Si (001) (2×1 phase, H-capped elsewhere), gain peak (mostly the scissor of BH2 bonded to Ge and Si) in the infrared difference spectrum (after less before, reacting groups only, field normal to the surface, 20 cm-1 line width) of the step BH3(g) → BH2* + H* (at the two atoms of one dimer (bare Si and bare Ge)), 2.4 nm² cell; r2SCAN+rVV10 (remark: not checked against measurements; this method's intensities are noisy on Si and Ge, and weak ones by twofold or more; the product may have lower forms); IR intensity gained per cell (single-line equivalent at equal height) 8.8 km/mol
AlN(10-10) fully covered with Al–NH<sub>2</sub> and N–H groups (one adsorbate per top-layer Al or N), gain peak (mostly the N-H stretch of hydrogen-bonded NH bonded to three Al) in the infrared difference spectrum (after less before, reacting groups only, field normal to the surface, 20 cm-1 line width) of the step N-H* + MoO2Cl2 → N-MoO2Cl* + HCl, 0.9 nm² cell; r2SCAN+rVV10 (remark: not checked against measurements; the product may have lower forms); IR intensity gained per cell (single-line equivalent at equal height) 82 km/mol
hydroxylated (111) surface of bixbyite In<sub>2</sub>O<sub>3</sub> with a bridging OH density of 3.4 nm⁻², gain peak (mostly the umbrella of CH3 bonded to Si; the lower in wavenumber of 2 such) in the infrared difference spectrum (after less before, reacting groups only, field normal to the surface, 20 cm-1 line width) of the step O-H* + SiMe3(NMe2) → O-SiMe3* + HNMe2, 1.8 nm² cell; r2SCAN+rVV10 (remark: not checked against measurements; noisy force constants; the product may have lower forms); IR intensity gained per cell (single-line equivalent at equal height) 8.4 km/mol
(-111) facet of monoclinic HfO<sub>2</sub> hydroxylated to 2.3 terminal and 2.3 bridging OH sites per nm², gain peak (mostly the O-H stretch of hydrogen-bonded OH bonded to two Hf) in the infrared difference spectrum (after less before, reacting groups only, field normal to the surface, 20 cm-1 line width) of the step O-H* + SiMe3Cl → O-SiMe3* + HCl, 1.3 nm² cell; r2SCAN+rVV10 (remark: not checked against measurements; the product may have lower forms); IR intensity gained per cell (single-line equivalent at equal height) 45 km/mol
NH<sub>2</sub>/NH-terminated β-Si<sub>3</sub>N<sub>4</sub>(0001) (6.0 NH<sub>2</sub> nm⁻², 6.0 NH nm⁻²), gain peak (mostly the antisymmetric N-H stretch of weakly hydrogen-bonded NH2 bonded to Si) in the infrared difference spectrum (after less before, reacting groups only, field normal to the surface, 20 cm-1 line width) of the step N-H* + SiMe3Cl → N-SiMe3* + HCl, 1.5 nm² cell; r2SCAN+rVV10 (remark: not checked against measurements; the product may have lower forms); IR intensity gained per cell (single-line equivalent at equal height) 13 km/mol
amorphous SiO<sub>2</sub> surface model (OH coverage = 4.1 nm⁻²), gain peak (mostly the bend of OH bonded to Si) in the infrared difference spectrum (after less before, reacting groups only, field normal to the surface, 20 cm-1 line width) of the step O-H* + Si(nPr)(OMe)3 → O-Si(nPr)(OMe)2* + MeOH, 1.5 nm² cell; r2SCAN+rVV10 (remark: not checked against measurements; one small patch, and a learned potential made the glass; the product may have lower forms); IR intensity gained per cell (single-line equivalent at equal height) 39 km/mol
hydroxylated (0001) surface of α-Al<sub>2</sub>O<sub>3</sub> at a bridging OH coverage of 15.3 nm⁻², gain peak (mostly the symmetric C-H stretch of CH3 bonded to Si) in the infrared difference spectrum (after less before, reacting groups only, field normal to the surface, 20 cm-1 line width) of the step O-H* + SiMe3Cl → O-SiMe3* + HCl, 1.4 nm² cell; r2SCAN+rVV10 (remark: not checked against measurements; the product may have lower forms); IR intensity gained per cell (single-line equivalent at equal height) 8.4 km/mol
otherwise H-saturated Ge(110) surface, gain peak (mostly the antisymmetric deformation of CH3 bonded to Si) in the infrared difference spectrum (after less before, reacting groups only, field normal to the surface, 20 cm-1 line width) of the step SiH3CH3(g) → SiH2CH3* + H* (at two bonded surface atoms (bare Ge and bare Ge)), 1.4 nm² cell; r2SCAN+rVV10 (remark: not checked against measurements; this method's intensities are noisy on Si and Ge, and weak ones by twofold or more; the product may have lower forms); IR intensity gained per cell (single-line equivalent at equal height) 2.3 km/mol
clean Si0.25Ge0.75(001)-2×1, gain peak (mostly the symmetric Si-H stretch of SiH2 bonded to two Si) in the infrared difference spectrum (after less before, reacting groups only, field normal to the surface, 20 cm-1 line width) of the step Si2H6(g) → Si2H5* + H* (at the two atoms of one dimer (bare Si and bare Si)), 2.5 nm² cell; r2SCAN+rVV10 (remark: not checked against measurements; this method's intensities are noisy on Si and Ge, and weak ones by twofold or more; the product may have lower forms); IR intensity gained per cell (single-line equivalent at equal height) 23 km/mol
hydroxylated (-111) face of monoclinic-phase ZrO<sub>2</sub> with bridge-bonded OH at an areal density of 4.5 nm⁻², gain peak (mostly the antisymmetric deformation of CH3 bonded to Si) in the infrared difference spectrum (after less before, reacting groups only, field normal to the surface, 20 cm-1 line width) of the step O-H* + SiMe3(NMe2) → O-SiMe3* + HNMe2, 1.3 nm² cell; r2SCAN+rVV10 (remark: not checked against measurements; the product may have lower forms); IR intensity gained per cell (single-line equivalent at equal height) 4.3 km/mol